When a slab model of the orthorhombic Pca21 Hf0.5Zr0.5O2 (001) surface (free-standing, 6 cation layers) (polar axis c, Hf and Zr in alternating planes, 1×2 cell, with 2 OH⁻ on the positive face and 2 H⁺ on the negative face, doped with 2 In for Hf and 1 O vacancy per 53 Å² cell, dopants in the outermost cation layer at the positive face) is calculated with r2SCAN+rVV10 (remark: this method missed its lab check; includes a lasting rearrangement of the host; includes a rearrangement of a face with the dopants in the middle), the In segregation energy from the middle of the slab, negative values favourable is -0.236 eV per In.